rhombohedral tungsten disulfide, W-on-S antisite, 3a (0, 0, 0.42); r²SCAN+rVV10 with HSE06 band edges; (+1/0) donor level above the valence band 0.48 eV
Sn3O4 (P21/c), C on O's site, site 4e at 0.23 0.68 0.5; r²SCAN+rVV10 with HSE06 band edges; (+4/+2) transition level above the valence band 0.33 eV; (+2/+1) double donor level above the valence band 0.36 eV
Hf<sub>3</sub>TiO<sub>8</sub> (P-1, No. 2), H in an interstitial position; DD-RSH-CAM; (+1/0) donor level above the valence band 3.96 eV; (+1/0) donor level below the conduction band 2.02 eV; (0/-1) acceptor level above the valence band 5.68 eV; (0/-1) acceptor level below the conduction band 0.30 eV
indium nitride (InN), native N interstitial; r²SCAN with HSE06 band edges (remark: further charges may be stable); (+3/+2) triple donor level above the valence band 0.22 eV; (+3/+2) triple donor level below the conduction band 0.45 eV; (+2/+1) double donor level below the conduction band 0.09 eV
Ga<sub>4</sub>SnSb<sub>2</sub>Se (I-42m, No. 121), Ga vacancy; HSE; (-1/-2) double acceptor level above the valence band 0.61 eV; (-1/-2) double acceptor level below the conduction band 0.06 eV
amorphous Al<sub>2</sub>O<sub>3</sub>, Bi incorporated on the Al site, mean value for the sites sampled; HSE (remark: this method failed its lab check; a learned potential made the glass); (+2/0) transition level above the valence band 0.91 eV
Ag<sub>2</sub>BeGeSe<sub>4</sub> (I-4, No. 82), Be vacancy; HSE; (-1/-2) double acceptor level above the valence band 0.61 eV; (-1/-2) double acceptor level below the conduction band 1.08 eV
monoclinic hafnium oxide, Gd incorporated on the Hf sublattice; r²SCAN with HSE06 band edges (remark: 4f levels left out); (0/-1) acceptor level above the valence band 0.73 eV